| Crystal | Functional | Result |
|---|---|---|
| tetragonal AlInAs₂(100) [zincblende (110)] on top of c-BN(110) | r2SCAN+rVV10 | work of separation per unit area 0.251 J/m^2; minimum distance across the interface d_min 3.19 Å; interfacial dipole 0.104 eV |
| Os(0001) deposited on MoC(10−11) | r2SCAN+rVV10 | interface separation energy 4.54 J/m^2; work of adhesion Wad (at most 2γ_metal) 4.54 J/m^2; contact angle 75.7 °; separation between the metal and substrate slabs 2.17 Å |